Calculated properties

compound; symmetry; functional; remark; Pugh's ratio B/G; P-wave velocity V_P [km/s]; transverse sound velocity [km/s]; average speed of sound [km/s]; characteristic Debye temperature Θ [K]; minimal lattice thermal conductivity (k_min) [W/(m·K)]
AgSn₂Te₃; Immm; r2SCAN+rVV10; metallic, and in good metals electrons carry most of the heat; 2.45; 3.45; 1.77; 1.99; 193; 0.42
In₂RhS₄; Imma; r2SCAN meta-GGA; metallic, and in good metals electrons carry most of the heat; 2.92; 4.64; 2.25; 2.53; 271; 0.66
V₅Cr₄Zn; P4/mmm; r2SCAN meta-GGA; metallic, and in good metals electrons carry most of the heat; 2.32; 5.39; 2.82; 3.16; 400; 1.1
VCrAlC; P6₃mc; r2SCAN meta-GGA; metallic, and in good metals electrons carry most of the heat; 1.19; 8.19; 5.15; 5.67; 745; 2.0
LaMg₃Ag₂; P6/mmm; r2SCAN meta-GGA; metallic, and in good metals electrons carry most of the heat; 2.34; 4.05; 2.12; 2.37; 247; 0.57
C₁₂H₈N₄NiO₂; P2₁/c; r2SCAN+rVV10; -; 1.99; 5.22; 2.86; 3.19; 439; 1.3
Ba3Fe2RuO9; P-3m1; r2SCAN+U; metallic, and in good metals electrons carry most of the heat; 2.05; 6.00; 3.26; 3.64; 460; 1.3
Au₂P₇; C2/m; r2SCAN meta-GGA; -; 1.63; 4.71; 2.73; 3.03; 335; 0.78
TiVMnFe; P4mm; r2SCAN meta-GGA; metallic, and in good metals electrons carry most of the heat; 1.19; 5.37; 3.38; 3.72; 467; 1.2
BiCuP₂Se₆; R-3; r2SCAN+rVV10; -; 1.88; 3.02; 1.68; 1.88; 190; 0.41
AlCr₂S₄; Fd-3m; r2SCAN meta-GGA; metallic, and in good metals electrons carry most of the heat; 2.37; 6.38; 3.31; 3.71; 421; 1.1
Sc₅RuAg₄; P4/mmm; r2SCAN meta-GGA; metallic, and in good metals electrons carry most of the heat; 2.56; 4.77; 2.42; 2.71; 302; 0.75